## the reaction Ni(acac)2* + H* → Ni(acac)* + Hacac* on Ni/Si-terminated NiSi(111) precovered with 2.6 H per nm², 1.54 nm² cell, Hacac: acetylacetone (enol), acac: acetylacetonate
RPBE//rev-vdW-DF2 results
remark: the layer rearranges into a higher form than its reference, and a lower one may exist; only an estimate, as no saddle converged
activation barrier from the separately adsorbed reactants: 1.41 eV

## Langmuir–Hinshelwood step cyclo[C(CH2CH2)CH(O)CHCHCHCH](a) + O(a) → cyclo[C(CH2CH)CH(O)CHCHCHCH](a) + OH(a) over Ru(10-11)
RPBE//rev-vdW-DF2 results
activation barrier from the separately adsorbed reactants: 1.30 eV

## reaction Mo(PhEt)2* + O* → Mo(PhEt)* + cyclo[C(CH2CH3)(O)CHCHCHCHCH]* on Mo(110), PhEt: ethylbenzene
r2SCAN+rVV10//rev-vdW-DF2 results
remark: the same calculation in rev-vdW-DF2 missed its lab check; the path may rise further; only an estimate, as no saddle converged
activation barrier from the separately adsorbed reactants: 1.46 eV

## reaction CH2CH(CH2)O* + O* → CH2CH(CH)O* + OH* on the Ir(111) surface
rev-vdW-DF2 results
remark: this method missed its lab check
activation barrier from the separately adsorbed reactants: 1.30 eV

## reaction Rh(acac)(CO)2* + H* → Rh(CO)2* + Hacac* on Al/Rh-terminated RhAl(110), Hacac: acetylacetone (enol), acac: acetylacetonate
RPBE//rev-vdW-DF2 results
remark: the saddle is only one stage's, and another may be higher; DFT didn't follow the whole path
activation barrier from the separately adsorbed reactants: 0.26 eV

## the reaction H2O* + Cl* → HCl* + OH* on Si-terminated Mo5Si3(110)
optB88-vdW//rev-vdW-DF2 results
remark: the same calculation in rev-vdW-DF2 missed its lab check; the top lies below the separated reactants or products
activation barrier from the separately adsorbed reactants: 0.74 eV

## the reaction Rh(EtCp)* + O* → Rh(cyclo[C(CHCH3)CHCHCHCH])* + OH* on Rh(111)
optB88-vdW//rev-vdW-DF2 results
remark: the same calculation in rev-vdW-DF2 missed its lab check; the barrier may be too low, as DFT didn't follow the whole path
activation barrier from the separately adsorbed reactants: 1.06 eV

## reaction NH* + O* → OH* + N* on N-terminated ε-TaN(10-11)
r2SCAN+rVV10//rev-vdW-DF2 results
remark: the same calculation in rev-vdW-DF2 missed its lab check; a much lower path may exist
activation barrier from the separately adsorbed reactants: 2.16 eV